{"compound": "hafnon (hafnium silicate)", "system": "O vacancy paired with H in an interstitial position, charge +1, atom: Hf with 7 O at 2.02 to 2.27 Å and 1 H at 2.31 Å, 2.3 Å from the defect", "method": "r2SCAN ΔSCF", "remark": "such values missed their lab check, which had only other elements; the H fills the vacancy; the frozen core may make Hf's shifts 10 to 20% too large", "ΔBE(Hf 4f) vs. defect-free bulk [eV]": 0.53, "initial-state component of the hafnium 4f XPS chemical shift, referenced to the defect-free host [eV]": 0.58, "core-hole screening component of the hafnium 4f XPS chemical shift vs. the defect-free crystal [eV]": -0.05}
{"compound": "α-alumina", "space_group": "No. 167", "system": "Hf incorporated on the Al sublattice paired with Hf incorporated on the Al sublattice, charge -2, atom: Hf with 6 O at 2.02 to 2.29 Å, part of the defect", "method": "HSE06 ΔSCF on r2SCAN geometries", "remark": "such values missed their lab check, which had only other elements; the frozen core may make Hf's shifts 10 to 20% too large; less sure, as charge may have moved towards the hole", "Hf 4f BE shift referenced to the hafnium-on-aluminum defect with charge +1 [eV]": -5.04}
{"compound": "amorphous HfO2 on single-layer WS2", "system": "Hf atom (bonded to 6 O at 1.95 to 2.68 Å; 2.5 Å from the defect's centre; 2.5 Å into the amorphous HfO2 from the interface) at an O vacancy (charge +2; 1.1 Å into the amorphous HfO2 from the interface) in a stack", "method": "PBEsol ΔSCF on HSE06+D3(BJ) geometries", "remark": "atoms' shifts narrowly missed their lab check; one small model of the interface; atoms move off their sites; the defect has rebonded away from its first site; the frozen core made Hf's shifts 21% too large in test molecules", "Hf 4f XPS peak shift toward higher binding energy from the average position inside the amorphous HfO2 before the defect is introduced [eV]": 0.03, "initial-state contribution to the Hf 4f core-level shift relative to the mean line position inside defect-free amorphous HfO2 [eV]": 0.04, "Hf 4f CLS, screening part (ref. mean line inside defect-free a-HfO2) [eV]": -0.01}
{"compound": "monoclinic HfO2", "space_group": "P21/c", "system": "C on O's site next to interstitial Li, charge -1, on the O site with 4 Hf at 2.14 to 2.25 Å, atom: Hf with 6 O at 2.11 to 2.31 Å, 1 C at 2.13 Å and 1 Li at 2.40 Å, 2.1 Å from the defect", "method": "HSE06 ΔSCF on r2SCAN geometries", "remark": "such values missed their lab check, which had only other elements; the frozen core may make Hf's shifts 10 to 20% too large", "ΔBE(Hf 4f) vs. defect-free bulk [eV]": -1.27}
{"compound": "TaN(001)/a-HfO2/TaN(001) MIM structure with 4.8 added oxygen atoms per nm²", "system": "Hf atom (bonded to 5 O at 2.03 to 2.29 Å and 1 N at 2.14 Å; bonded to the added N; 3.0 Å into the amorphous HfO2 from the electrode's outer plane) at N on O's site (2.1 Å into the amorphous HfO2 from the electrode's outer plane) in a stack", "method": "r2SCAN ΔSCF", "remark": "atoms' shifts narrowly missed their lab check; one small model of the interface; the stack has a lower, rebuilt form; includes a wider rearrangement of the stack; without the defect, a final state screened by an electron from the metal, up to 1 eV under the poorly screened one; the frozen core made Hf's shifts 21% too large in test molecules", "XPS binding-energy shift of Hf 4f from the same atom's defect-free value [eV]": -0.39}
{"compound": "amorphous Hf0.5Zr0.5O2 film on amorphous SiO2", "system": "Hf atom (bonded to 6 O at 1.96 to 2.62 Å; 4.6 Å from the defect's centre; 1.7 Å into the amorphous Hf0.5Zr0.5O2 from the interface) at interstitial H (charge +1; 1.7 Å into the amorphous SiO2 from the interface) in a stack", "method": "r2SCAN ΔSCF on HSE06 geometries", "remark": "atoms' shifts narrowly missed their lab check; one small model of the interface; the frozen core made Hf's shifts 21% too large in test molecules", "Hf 4f XPS peak shift toward higher binding energy from the average position inside the amorphous Hf0.5Zr0.5O2 before the defect is introduced [eV]": 0.35}
{"compound": "TiN(001)/monoclinic HfO2(010)/TiN(001) capacitor", "system": "Hf atom (bonded to 6 O at 2.14 to 2.48 Å and 1 Hf at 3.08 Å; 2.1 Å from the defect's centre; 3.1 Å into the monoclinic HfO2(010) from the electrode's outer plane) at an O vacancy (4.4 Å into the monoclinic HfO2(010) from the electrode's outer plane) in a stack", "method": "r2SCAN ΔSCF", "remark": "atoms' shifts narrowly missed their lab check; one small model of the interface; the stack has a lower, rebuilt form; without the defect, a final state screened by an electron from the metal, up to 1 eV under the poorly screened one; the frozen core made Hf's shifts 21% too large in test molecules", "XPS binding-energy shift of Hf 4f from the same atom's defect-free value [eV]": -0.55}
{"compound": "low quartz (silica)", "system": "Hf incorporated on the Si sublattice paired with Na in an interstitial position, charge +1, atom: Hf with 4 O at 1.92 to 1.96 Å, part of the defect", "method": "PBEsol ΔSCF on r2SCAN geometries", "remark": "such values missed their lab check, which had only other elements; the frozen core may make Hf's shifts 10 to 20% too large", "Hf 4f BE shift referenced to the hafnium-on-silicon defect with charge 0 [eV]": 0.89}
{"compound": "monoclinic gallium oxide", "system": "Hf incorporated on the Ga sublattice paired with an O self-interstitial, charge +1, on the Ga site with 6 O at 1.94 to 2.07 Å and the O site with 3 Ga at 1.84 to 1.94 Å, atom: Hf with 7 O at 2.03 to 2.18 Å, part of the defect", "method": "PBEsol ΔSCF on r2SCAN geometries", "remark": "such values missed their lab check, which had only other elements; the frozen core may make Hf's shifts 10 to 20% too large", "Hf 4f BE shift referenced to the hafnium-on-gallium defect with charge +1 [eV]": -0.07}
{"compound": "amorphous HfO2 on amorphous In3GaZn2O8", "system": "Hf atom (bonded to 6 O at 1.98 to 2.30 Å; 3.4 Å from the defect's centre; at the interface) at an O vacancy with added 2 H (charge +4; 0.7 Å into the amorphous HfO2 from the interface) in a stack", "method": "PBEsol ΔSCF on HSE06 geometries", "remark": "atoms' shifts narrowly missed their lab check; one small model of the interface; includes a wider rearrangement of the stack; the passivant doesn't stay bonded at the defect; the frozen core made Hf's shifts 21% too large in test molecules", "Hf 4f XPS peak shift toward higher binding energy from the average position inside the amorphous HfO2 before the defect is introduced [eV]": 0.41, "initial-state contribution to the Hf 4f core-level shift relative to the mean line position inside defect-free amorphous HfO2 [eV]": 0.40, "Hf 4f CLS, screening part (ref. mean line inside defect-free a-HfO2) [eV]": 0.01}
{"compound": "amorphous HfO2 on single-layer WSe2", "system": "Hf atom (bonded to 6 O at 2.01 to 2.18 Å; 2.2 Å from the defect's centre; 6.0 Å into the amorphous HfO2 from the interface) at an O vacancy (charge +2; 6.4 Å into the amorphous HfO2 from the interface) in a stack", "method": "PBEsol ΔSCF on HSE06+D3(BJ) geometries", "remark": "atoms' shifts narrowly missed their lab check; one small model of the interface; includes a wider rearrangement of the stack; an unsure alignment; atoms move off their sites; the defect has rebonded away from its first site; the frozen core made Hf's shifts 21% too large in test molecules", "Hf 4f XPS peak shift toward higher binding energy from the average position inside the amorphous HfO2 before the defect is introduced [eV]": 0.16, "initial-state contribution to the Hf 4f core-level shift relative to the mean line position inside defect-free amorphous HfO2 [eV]": 0.15, "Hf 4f CLS, screening part (ref. mean line inside defect-free a-HfO2) [eV]": 0.01}
{"compound": "amorphous HfO2 on amorphous InGaZnO4", "system": "Hf atom (bonded to 7 O at 1.93 to 2.40 Å; bonded to the added O; 3.9 Å into the amorphous HfO2 from the interface) at interstitial O (charge +1; spin moment 1 μB; 4.2 Å into the amorphous HfO2 from the interface) in a stack", "method": "HSE06 ΔSCF", "remark": "atoms' shifts narrowly missed their lab check; one small model of the interface; the mean of any spin-split line; includes a wider rearrangement of the stack; atoms move off their sites; the frozen core made Hf's shifts 21% too large in test molecules", "XPS binding-energy shift of Hf 4f from the same atom's defect-free value [eV]": -0.26}
{"compound": "HfO2/SiO2 on Si(110)", "system": "Hf atom (bonded to 6 O at 1.95 to 2.33 Å; 3.3 Å from the defect's centre; 3.3 Å into the amorphous HfO2 from the SiO2/HfO2 interface nearest the channel's lower face) at an O vacancy (charge 0; 4.8 Å into the amorphous HfO2 from the SiO2/HfO2 interface nearest the channel's upper face) in a stack", "method": "HSE06 ΔSCF", "remark": "atoms' shifts narrowly missed their lab check; one small model of the interface; without the defect, a final state kept from drawing electrons into an empty level; a final state kept from drawing electrons into an empty level; the frozen core made Hf's shifts 21% too large in test molecules", "XPS binding-energy shift of Hf 4f from the same atom's defect-free value [eV]": -0.13}
{"compound": "HfO2 (amorphous) contacted on both sides by Ti3AlC(001)", "system": "Hf atom (bonded to 1 N at 2.04 Å and 5 O at 2.06 to 2.39 Å; bonded to the added N; 2.8 Å into the amorphous HfO2 from the electrode's outer plane) at N on O's site (1.6 Å into the amorphous HfO2 from the electrode's outer plane) in a stack", "method": "r2SCAN ΔSCF", "remark": "atoms' shifts narrowly missed their lab check; one small model of the interface; the stack's own moments are left out; without the defect, a final state screened by an electron from the metal, up to 1 eV under the poorly screened one; the frozen core made Hf's shifts 21% too large in test molecules", "XPS binding-energy shift of Hf 4f from the same atom's defect-free value [eV]": -0.43}